Simulation summary

Task: estimate the HSE06 on r2SCAN geometries result for an O atom (bonded to 1 In and 2 Ga at 1.83 to 2.23 Å) in amorphous InGaZnO4 of low density (5.53 g/cm³) (defect-free, quenched sample 8) (remark: such values missed their lab check; a learned potential made the glass).
Answer: electric quadrupole coupling constant C_Q of the O-17 nucleus 5.93 MHz